Calculated properties

clean Pt(111), MoF6 adsorbed, cell footprint 1.07 nm² by r2SCAN+rVV10 (remark: a structure isn't fully relaxed) -> shortest F–Pt distance between the molecule and the surface (F in the molecule, Pt in the surface) 2.62 Å, net Bader charge of the adsorbed molecule -0.39 e